DFT results

Crystal & Case & Method & Remark & Minimum bond distance r$_{min}$(N–H) [angstrom] & Longest N–H bond [angstrom] & N–Hf bond length [angstrom] & Δz above the uppermost heavy atom of the adsorbate-free surface [angstrom] \\
\hline
β-Si3N4(0001) with 6.0 NH2 and 6.0 NH per nm² & N atom (in AlCl2H5HfN3; bonded to 2 H and Hf) of the adsorbed product of the step Hf-N-H* + AlCl3 → Hf-N-AlCl2* + HCl (earlier: HfCl4 binds at N-H and loses Cl as HCl, then NH3 replaces the grafted group's Cl with NH2, releasing HCl (three times)), coverage 0.67 per nm² & r2SCAN+rVV10 & the product may have lower forms & 1.01 & 1.02 & 2.15 & 2.0 \\